| Formula | Space group | Case | Functional | Remark | Photon energy at which the absorption coefficient reaches 1 μm⁻¹ with spin-orbit coupling [eV] |
|---|---|---|---|---|---|
| Sr$_3$YSbTe$_3$ | P4/mmm | gap: HSE06, wavelength: 589, thickness: 500 | r2SCAN with spin-orbit coupling, by independent particles and with the shift to HSE06's gap, where absorption reaches 1 per μm | - | 0.49 |
| Sb$_4$O$_5$ | Imm2 | gap: HSE06, wavelength: 589, thickness: 500 | r2SCAN with spin-orbit coupling, by independent particles and with the shift to HSE06's gap, where absorption reaches 1 per μm | by direct transitions alone, 0.09 eV above the indirect gap | 3.11 |